DFT results

Compound & Symmetry & System & Functional & Remark & Result \\
\hline
Al$_5$Co$_2$NiPt$_2$ & Amm2, #38 & +1.2% uniaxial strain along [010] & r²SCAN & - & N(E) within ~0.2 eV of E$_F$ 0.404 states/eV per atom; spin polarization around the Fermi energy -13.63 % \\
In$_2$STe$_2$ & P2/m, #10 & - & rev-vdW-DF2 & - & N(E) within ~0.2 eV of E$_F$ 0.327 states/eV per atom \\
TiTa4Cr5 & P4/mmm & - & DFT-LDA & - & N(E) within ~0.2 eV of E$_F$ 1.208 states/eV per atom \\
Bi$_2$FeTa$_6$ & P-62m, #189 & - & r2SCAN-L & - & N(E) within ~0.2 eV of E$_F$ 0.681 states/eV per atom \\
AlAsGa$_2$P$_2$ & I4/mmm, #139 & on the lattice of In2AlP2As & DFT-LDA & - & N(E) within ~0.2 eV of E$_F$ 0.573 states/eV per atom \\
Ag5Al4 & Immm & -1.2% biaxial strain in the (010) plane & r²SCAN & - & N(E) within ~0.2 eV of E$_F$ 0.321 states/eV per atom; strain-induced change in total energy 0.410 meV atom⁻¹; avg. in-plane stress (+ = tension) -0.395 GPa \\
Nb5Mo & P4/mmm & - & r²SCAN & - & N(E) within ~0.2 eV of E$_F$ 1.149 states/eV per atom \\
CrFe5Pd2 & I4/mmm & on the lattice of CrFe5Cu2 & rVV10 & doubtful & N(E) within ~0.2 eV of E$_F$ 0.857 states/eV per atom; spin polarization around the Fermi energy -7.13 %; largest single-site spin moment (m$_{max}$) 1.882 μB; MAE per atom (> 0 for easy axis) 0.067 meV atom⁻¹; magnetocrystalline anisotropy energy per unit volume (positive values favor an easy axis) 0.933 MJ/m³; local orbital moment on the most magnetic species 0.046 μB \\
Ca3PdGa3Ge2 & P-62m & +3% biaxial strain in the (0001) plane, other dimensions held & DFT-LDA & - & N(E) within ~0.2 eV of E$_F$ 0.342 states/eV per atom \\
Se$_2$Ti & R-3m, #166 & +2.4% biaxial strain in the (0001) plane, other dimensions held & r2SCAN+rVV10 & doubtful: the average over energy may be far from the value at the Fermi level itself, and can even change the other way & N(E) within ~0.2 eV of E$_F$ 0.179 states/eV per atom \\
purple gold (Al$_2$Au) & - & - & BEEF-vdW & - & N(E) within ~0.2 eV of E$_F$ 0.308 states/eV per atom; mean Fermi velocity ⟨v$_F$⟩ 10.97 10⁵ m/s \\
Mn$_3$Se$_6$V & R-3, #148 & - & GGA-PBEsol & - & N(E) within ~0.2 eV of E$_F$ 0.689 states/eV per atom; spin polarization around the Fermi energy -5.72 %; largest single-site spin moment (m$_{max}$) 2.753 μB \\
InAl3N3Sb & Cm & - & HSE12s & - & N(E) within ~0.2 eV of E$_F$ 0.118 states/eV per atom \\
AgCu$_5$P & P4/mmm, #123 & -1.2% biaxial strain in the (100) plane & vdW-DF2 & - & N(E) within ~0.2 eV of E$_F$ 0.332 states/eV per atom; strain-induced change in total energy 1.376 meV atom⁻¹; avg. in-plane stress (+ = tension) -1.311 GPa \\
TiRuNi3Al3 & Amm2 & -0.8% uniaxial strain along [100] & r²SCAN & - & N(E) within ~0.2 eV of E$_F$ 0.608 states/eV per atom; strain-induced change in total energy 0.717 meV atom⁻¹; applied uniaxial stress (σ > 0 for tension) -1.966 GPa \\
CaLaSe$_2$ & P4/mmm, #123 & -1.5% biaxial strain in the (001) plane & r²SCAN & - & N(E) within ~0.2 eV of E$_F$ 0.333 states/eV per atom; mean Fermi velocity ⟨v$_F$⟩ 7.251 10⁵ m/s; strain-induced change in total energy 6.684 meV atom⁻¹; avg. in-plane stress (+ = tension) -2.716 GPa \\